First-principles data

Br adsorbed on clean TiN(100), coverage 8.4 nm⁻², 0.71 nm² surface cell; RPBE//r2SCAN+rVV10; WF 5.49 eV; work-function difference, modified minus unmodified surface 2.85 eV
scission of SiF₃N(CH₃)₂* into SiF₂N(CH₃)₂* and F* on the (011) face of IrSi terminated by Si (axes b < a < c); rev-vdW-DF2 (remark: this method missed its lab check; the saddle is mainly another motion than the bond's breaking); Ea from the adsorbed reactant 0.16 eV; apparent activation energy relative to the gas-phase reactant -0.81 eV
Al₂Au(100) (Fm3̄m), fluorite-type structure, 18.0 Å slab, with a stepped cut in a cell of 4.25 × 8.49 Å, for the Al atom 1.19 Å below the outermost atom; r2SCAN meta-GGA; Bader charge 0.90 e; d_min(Al-Au) 2.561 Å
clean (0001) facet of Ru, reaction HfI4 → HfI3* + I* at a full inhibitor layer of (dimethylamino)trimethylsilane (bound by SiMe3(NMe2) → SiC5H14N* + ½ H2; 1.9 per nm²), 1.57 nm² supercell; rev-vdW-DF2//r2SCAN+rVV10 (remark: not checked against measurements; from a constrained structure, not a true saddle; the inhibitors move aside, over an unknown barrier; the top may be a constrained point on the way into the layer); transition-state energy relative to the separated reactants -0.35 eV; shift of the transition-state energy by the inhibitor, inhibited less uninhibited surface, each at its best site 4.59 eV
gas-phase reaction SeMeEt → SeMe + Et; ωB97M-V//PBE0-D3(BJ); bond dissociation enthalpy (BDE) at 298 K 250.8 kJ mol⁻¹; G(products) − G(reactants) at 298 K and 1 bar 200 kJ mol⁻¹; G(products) − G(reactants) at 500 K and 1 bar 165 kJ mol⁻¹; G(products) − G(reactants) at 700 K and 1 bar 130 kJ mol⁻¹
reaction PdO₂⁺(g) → PdO(g) + O⁺(g); ωB97M-V//ωB97X-D3(BJ) (remark: not checked against measurements; spin-contaminated); ΔE of dissociation at 0 K 6.04 eV
acidic Si–N hydrolysis (cluster: Si(OH)₃-NHBH₂, model for: SiBN, etchant: aq. H₃O⁺), associative attack at 1 molar etchant, with 3 more water molecules included explicitly; ωB97M-V/SMD//B3LYP-D4 (remark: this method missed its lab check; probably too high, as the hydronium must stay beside the bond); electronic energy of the pre-reaction complex with respect to the separated reactants -39.0 kJ mol⁻¹; ΔE_elec of TS1 (Si-O formation) vs. separated reactants 30.0 kJ mol⁻¹; adduct-intermediate electronic energy measured from the reactants at infinite separation 3.4 kJ mol⁻¹; electronic energy change from the separated reactants to the second transition state, in which the Si–N bond is cleaved and 2 H transfers take place 7.4 kJ mol⁻¹; electronic energy of the post-reaction complex with respect to the separated reactants -66.8 kJ mol⁻¹
monoclinic ZrO₂ (P2₁/c), Fe replacing Zr, charge 0, spin 2, about C1 symmetry, nucleus: Fe with 6 O at 1.82 to 2.31 Å, part of the defect and with the most spin; PBEsol on HSE06 geometries (remark: the ground state is unsure); spin-up minus spin-down electron count in the atom's Voronoi cell 3.268 electrons
N in place of O at the 180° domain wall on (100) in polar orthorhombic (Pca21) Hf0.5Zr0.5O2, with the tetragonal pattern reversed and the polar layers in register, cations ordered in planes that alternate along c, charge -1, defect at (0.25, 0.25, 0.25) of the non-polar parent's cell, 4-fold O site, one defect per 51 Å² of wall; r2SCAN+rVV10 (remark: not checked against measurements; uncorrected for its images' field, which can attract the wall); absolute domain-to-domain energy difference of the defect 0.004 eV
Mo(321) (bcc, clean flat surface), primitive surface mesh; PBEsol + Boltzmann transport (remark: the same calculation in r2SCAN missed its lab check); degree of diffuse electron scattering, 1 - p (0 when purely specular) 0.599; current-direction-averaged slope of film resistivity versus inverse thickness per surface, thick-film limit 6.58 μΩ cm nm; surface-scattering contribution to the resistivity–thickness product per surface, thick-film limit, current along [11̄1̄] 4.22 μΩ cm nm; surface-scattering contribution to the resistivity–thickness product per surface, thick-film limit, current along [14̄5] 8.93 μΩ cm nm; complement of the specularity parameter, 1 - p, before structural relaxation (0 for specular scattering) 0.592; fully diffuse value of one surface's contribution to (ρ − ρ0)d in a thick film 10.97 μΩ cm nm
an isolated pair of neutral Si and Co atoms, lowest electronic state found; scalar-relativistic r2SCAN; energy of the highest occupied orbital at an internuclear distance of 0.2 Å -4.03 eV; energy of the highest occupied orbital at an internuclear distance of 0.25 Å -2.93 eV; energy of the highest occupied orbital at an internuclear distance of 0.3 Å -2.61 eV; energy of the highest occupied orbital at an internuclear distance of 0.35 Å -2.37 eV; energy of the highest occupied orbital at an internuclear distance of 0.4 Å -2.42 eV; energy of the highest occupied orbital at an internuclear distance of 0.45 Å -3.85 eV
N-covered Al(111) at a coverage of 14.5 N atoms/nm², starting from the clean surface, removal of one surface atom as Al(g), 0.83 nm² surface cell; r2SCAN+rVV10 (remark: not checked against measurements; a rebuilt layer, which a real surface needn't reach; an upper bound); E_rem, lowest value among the sites found, any ligands sourced from the surface 4.83 eV
hydroxylated α-cristobalite SiO₂(101) (single silanols, 4.9 OH/nm²), C atom (in C4H9AlO; bonded to 3 H and C; one of 2 alike) of the adsorbed product of the step O-AlMe(OiPr)* + H → O-AlMe(OCMe2)* + H2 (earlier: AlMe2(OiPr) monomer binds at O-H and loses Me as CH4), adsorption density 0.61 nm⁻²; r2SCAN on r2SCAN+rVV10 geometries (remark: the product may have lower forms); ground-state Bader charge of C 0.01 e; Bader charge of C with the core hole (hole charge included) -1.12 e; adsorbate's uptake of Bader electrons in response to core ionisation (overstates the charge transfer) 0.06
the gas-phase dissociative electron attachment e⁻ + SnF2Br → SnF2 + Br⁻; PBE0-D3(BJ)//ωB97X-D3(BJ) (remark: not checked against measurements); thermochemical threshold at 0 K -2.07 eV
zinc-blende Ge₀.₅Si₀.₅, N replacing Ge; r2SCAN meta-GGA; shortest N–Si separation, defect charge 0 1.85 Å; N off-site displacement, q = 0 0.54 Å; shortest N–Si separation, defect charge -1 1.81 Å; N off-site displacement, q = -1 0.71 Å
Co(CO) adsorbed on Si-terminated CoSi2(111) precovered with 8.1 O per nm², 1.12 nm² cell; rev-vdW-DF2 (remark: the surface itself rearranges; the layer rearranges into a lower form than its reference; an adsorbed state may be short-lived; the layer has a lower arrangement that the search missed; the search may have missed a lower arrangement of the layer; may include a further rebuilding of the surface); d(Co_ads–Si_surf), shortest 2.21 Å; nearest-neighbour distance from adsorbate Co to surface Co 2.61 Å; d_Co–C of the adsorbed species 1.76 Å; d_C–O of the adsorbed species 1.15 Å
gas-phase dissociation WCl5(NHMe2)⁻ → WCl5⁻ + HNMe2; ωB97M-V//ωB97X-D3(BJ) (remark: not checked against measurements); ΔE of dissociation at 0 K 1.16 eV
the 180° domain wall on (10-10) in wurtzite Zn0.917Ca0.083O, the zigzag inversion boundary IDB*, one random arrangement of 216 sites; LDA on r2SCAN+rVV10 geometries (remark: not checked against measurements); domain-wall energy 150 mJ/m²; average domain wall migration barrier per unit area for a one-step advance of a flat wall 244 mJ/m²
B2 CdSc, DFT-r2SCAN optimised crystal structure; r2SCAN + Boltzmann transport with a constant mean free path (remark: this method missed its lab check); 1/(e·abs(mean RH)) at 295 K 4.45 ×10²² cm⁻³; Hall mobility at 295 K normalized to a 1 nm mean free path 1.19 cm2/V·s
zinc-blende SiC (3C, F-43m) with 3.12% P substitution on the Si sublattice (1.5×10²¹ dopants/cm³), neutral dopants arranged periodically, fixed undoped r2SCAN cell, without spin-orbit interaction; TASK on r2SCAN geometries (remark: not checked against measurements); electron Fermi energy (EF − Ec) from the unperturbed host band structure at the same carrier concentration 0.688 eV; electronic density of states at EF from the undoped band structure, rigidly filled with the same number of conduction electrons 3.7e+21 per eV per cm³
the reaction CHCHCHCHCH* → CHCHCH* + C2H2* on Ni/Si-terminated NiSi(111); r2SCAN+rVV10//rev-vdW-DF2 (remark: not checked against measurements); ΔEr (each adsorbed species calculated separately) -0.75 eV
a-Ta₂O₅ slab with 4.7 surface OH per nm², bis(ethylcyclopentadienyl)ruthenium adsorbed on a full inhibitor layer of butylphosphonic acid (bound by BuPO3H2 + OH* → PC4H10O3* + H2O; 4.7 per nm²), 1.27 nm² supercell; r2SCAN+rVV10 (remark: one patch of a glass that a learned potential made; the slab has a lower form); smallest adsorbate–inhibitor H–H separation 2.15 Å; elevation of the precursor's Ru above the highest non-hydrogen atom of the undisturbed layer 1.8 Å; net Bader charge of the adsorbed molecule 0.02 e
the gas-phase ion-pair formation e⁻ + SbHCl → SbH⁺ + Cl⁻ + e⁻; r2SCAN-D4//ωB97X-D3(BJ) (remark: not checked against measurements); thermochemical threshold at 0 K 8.45 eV
ZnO (wurtzite), Cd content 25% of cation sites, (0001) epitaxial film, -2% biaxial strain, alloy modeled by one Zn₃₆Cd₁₂O₄₈ SQS; HSE06 on r2SCAN+rVV10 geometries (remark: this method missed its lab check); calculated bandgap energy (counting any defect levels) 1.97 eV